First-principles data

Task: estimate the RPBE result for NbPt8Ti (001) in P-4m2.
Answer: hydrogen adsorption energy calculated with the RPBE functional -0.25 eV, ΔE_OH* (RPBE) 0.66 eV and relative adsorption energy Ead(H) − Ead(OH) at the RPBE level -0.92 eV

Task: estimate the r2SCAN+rVV10 result for Li2Na4O5Sn (110) in I4mm.
Answer: E_surf 1.2 J/m²

Q: What does HSE06 defect energies in mass action give for Al-doped 4H-SiC (N_Al = 10^20.15 cm⁻³, T_growth = 2100 °C, anion share = 1)?
A: The log₁₀(p/cm⁻³) is 19.13, the log₁₀(solubility/cm⁻³) is 20.20 and the chemical-potential supersaturation is -0.0406 eV.

Task: estimate the r2SCAN meta-GGA result for CuLiO6Ta2 in R3.
Answer: volume per atom 11 A^3/atom

Task: estimate the DFT (PBE) result for HO–Si(O)(O)–O–Si–Br dimers at +1% strain.
Answer: strain and steric energy 0.28 eV per dimer

Task: estimate the r2SCAN meta-GGA result for interstitial He in YTaC2 in Pnma.
Answer: binding energy of an extra helium atom to the host lattice -2.47 eV, relaxation volume Ω_rel of an interstitial helium atom 6.2 Å3 and change in total cell magnetisation on addition of one helium atom 0.00 Bohr magnetons

Task: estimate the VASP (r2SCAN) with the Fermi model result for an annealed (630 °C, 20 s) Ge stack of 30 nm with Ga at 3.1×10²⁰ per cm³ atop a substrate with P at 1×10¹⁷ per cm³.
Answer: surface concentration of electrically active dopant 30.8 10¹⁹ cm⁻³

Q: What does DFT (PBEsol) give for CRu2SnY2 in Immm?
A: The calculated band-gap energy is 0.0 eV.